DFT results

AlInSb2 (R3m) | LDA | average volume per atom: 31.3 Å³ per atom
N4TiY3 (Cmmm) | PBEsol | ΔH_f: -1.76 eV per atom
AlSe3TeTlZn (P1), (001) biaxial strain, ε = -0.5% | r2SCAN | strain energy per atom: 0.267 meV/atom | direction-averaged in-plane stress σ_ip (positive for tension): -0.308 GPa
LiZnAsO4 (I-4) | PBEsol | orientationally averaged effective hole mass (harmonic average): 3.100 m_e | G_H: 21.30 GPa | VRH-averaged elastic modulus E: 56.92 GPa | elastic stiffness coefficient c11: 75.27 GPa | elastic stiffness coefficient c12: 41.21 GPa
LaNi2Si (Pmmn) | PBEsol | lowest optical phonon frequency at Γ (imaginary shown as negative): 69.11 cm-1
aluminium sulfide (C2/m) | r2SCAN+D3(BJ) | a: 13.34 Å | b-axis lattice constant: 3.679 Å | lattice constant c: 9.189 Å | mass density: 2.237 g/cm3 | average nearest-neighbour interatomic distance: 2.216 Å | ∠(a, c) of the conventional cell: 98.50 °; vs experiment: Al2S3 (β, P63mc): density = 2.47 g/cm³
TiW (Fd-3m) | HSE06 | lowest optical phonon frequency at Γ (imaginary shown as negative): 139.1 cm-1
Ca3Zn (Pm-3m) | r2SCAN+SOC (remark: doubtful) | average band velocity magnitude at E_F: 2.974 10⁵ m/s
C3HfY2 (I4/mmm) | HSE06 | ΔH_f: -0.25 eV per atom
I2Se2Ti (C2/m), fixed ZrSe2I2 cell | LDA | calculated energy band gap: 0.64 eV
C3TaVW (R3) | PET-OMAD-S (machine-learned potential) | G_H: 176.6 GPa | VRH-averaged elastic modulus E: 443.7 GPa | elastic stiffness coefficient c11: 511.5 GPa | elastic stiffness coefficient c12: 162.1 GPa | elastic stiffness coefficient c13: 180.1 GPa | elastic stiffness coefficient c33: 696.0 GPa
Ge2La2NbTi (P-4m2), (001) biaxial strain, ε = -1% | HSE06 | lowest optical phonon frequency at Γ (imaginary shown as negative): 82.66 cm-1
Al4As3P (R3m), (0001) in-plane biaxial strain of +2%, no out-of-plane cell relaxation | PET-OMAD-S (machine-learned potential) | strain energy per atom: 9.316 meV/atom | direction-averaged in-plane stress σ_ip (positive for tension): 3.229 GPa
TaNb3C4 (Pm-3m) | HSE06 | calculated energy band gap: 0.00 eV
NbSi2Ti (Pmn21) | HSE06 | calculated energy band gap: 0.00 eV
dinickel phosphide (Fm-3m) | TPSS | calculated energy band gap: 0.00 eV; vs experiment: Ni2P (P-62m): band gap = 0 eV (metallic, no gap)
BaPd (R-3m) | PET-OMat-S (machine-learned potential) | average volume per atom: 39.8 Å³ per atom
AsB3PSb (P3m1) | PET-MAD-S 1.6 (machine-learned potential) | G_H: 110.8 GPa | VRH-averaged elastic modulus E: 260.5 GPa | elastic stiffness coefficient c11: 292.0 GPa | elastic stiffness coefficient c12: 65.11 GPa | elastic stiffness coefficient c13: 39.65 GPa | elastic stiffness coefficient c33: 331.6 GPa
Ba2O4Ta (I4/mmm), 2 GPa | TM | average DOS within approximately ±0.2 eV of the Fermi level: 0.291 states/eV per atom
CNTa2V2 (Imm2) | PET-OMat-S (machine-learned potential) | G_H: 57.10 GPa | VRH-averaged elastic modulus E: 157.0 GPa | Poisson's ratio (Hill): 0.375 | longitudinal sound velocity v_l (polycrystalline): 5.157 km s⁻¹ | transverse elastic wave velocity in the polycrystal: 2.308 km s⁻¹ | θ_D from the mean sound velocity: 332.7 K
Ca2O6SrTe (R-3) | optPBE-vdW | ΔH_f: -2.54 eV per atom
AsCd2Sb3Sn2 (C2) | PET-OMat-S (machine-learned potential) | ΔH_f: -0.04 eV per atom
copper selenophosphate (P-43m) | PET-OMAD-S (machine-learned potential) | ΔH_f: -0.13 eV per atom
Nb2W2O11 (R-3m) | HSE06+BSE | exciton binding energy (lowest direct state): 0.694 eV | lowest dipole-allowed exciton energy: 3.095 eV | n(589 nm) with excitonic effects: 2.277